compound  symmetry  method  static k value
RbK2LuBr6  R3  PBEsol  6
Rb3TaSe2Po2  Fmm2  PBEsol  8